According to r²SCAN+rVV10, Ta(110) on AlN(10−10) (wurtzite structure) (remark: this method failed its lab check) has a work of separation of 3.42 J/m^2, an adhesion work (no more than twice the surface energy of the metal) of 3.42 J/m^2 and a Young–Dupré contact angle of 79 degrees.
According to r²SCAN+rVV10, R-3m Bi3Se4(0001) on Fm-3m HfO2(111) (remark: this method failed a lab check: work of separation) has a work of separation of 0.30 J/m^2.